First-principles data

According to WC, SrGeTe2 (space group R-3m) has a mean electron mass of 0.19 electron masses.
According to rVV10, SrGe2Br3Cl3 (space group Cm, #8) (remark: doubtful) has a mean electron mass of 0.69 electron masses.